Computed values

Task: estimate the HSE06 result for the (110) facet of tetragonal ordered Ta0.375Nb0.625 (P4/mmm) (9.3 Å thin film).
Answer: E_vac − E_F 4.77 eV

Task: estimate the LDA result for the (010) surface of HfPTe (Immm) (11.1 Å film) (remark: doubtful).
Answer: E_vac − E_F 5.09 eV

Q: What does PBEsol give for the (100) facet of monoclinic Ag2Au3In2 (C2/m) (5.9 Å thin film)?
A: The E_vac − E_F is 4.26 eV.

Task: estimate the mBEEF result for the (10-11) surface of Pt2NiSi4 (R-3m) (9.7 Å film).
Answer: E_vac − E_F 5.07 eV

Task: estimate the mBEEF result for the (001) facet of tetragonal PPd4 (I41/a) (8.3 Å thin film).
Answer: E_vac − E_F 4.54 eV

Q: What does LDA give for the (10-10) surface of Hf2ZnC (P63/mmc) (8.4 Å film)?
A: The E_vac − E_F is 3.41 eV.

Q: What does LDA give for the (11-20) facet of rhombohedral C4HfNbTa2 (R3m) (6.3 Å thin film)?
A: The E_vac − E_F is 4.07 eV.

Q: What does r2SCAN+rVV10 give for the (110) facet of tetragonal CHfN2Zr2 (I4/mmm) (11.4 Å thin film)?
A: The E_vac − E_F is 2.51 eV.

Q: What does vdW-DF-cx give for the (0001) facet of hexagonal Rh3V (P63/mmc) (12.8 Å thin film)?
A: The E_vac − E_F is 5.22 eV.

Q: What does PBEsol give for the (110) surface of MgSc2Fe (P4/mmm) (4.4 Å film)?
A: The E_vac − E_F is 3.17 eV.

Task: estimate the HSE06 result for the (110) facet of tetragonal Rh5Sc4Zr (P4/mmm) (9.0 Å thin film).
Answer: E_vac − E_F 4.02 eV

Task: estimate the HSE06 result for the (100) facet of MoSi2-type AlAu2 (I4/mmm) (10.0 Å thin film).
Answer: E_vac − E_F 4.55 eV

Q: What does HSEsol give for a (0001) film of NbAu4 (about 12 Å thick ({111} on the underlying cubic axes), with Hg for the outermost Au)?
A: The E_vac − E_F is 4.40 eV.

Task: estimate the WC result for the (110) facet of tetragonal AlY2Zn (P4/mmm) (7.5 Å thin film).
Answer: E_vac − E_F 3.08 eV

Task: estimate the HSE06 result for the (0001) surface of MgNi2Cu3 (R-3m) (6.3 Å film).
Answer: E_vac − E_F 4.18 eV

Task: estimate the MS1 result for the (100) facet of tetragonal CFeLaN (P4/nmm) (3.6 Å thin film).
Answer: E_vac − E_F 2.59 eV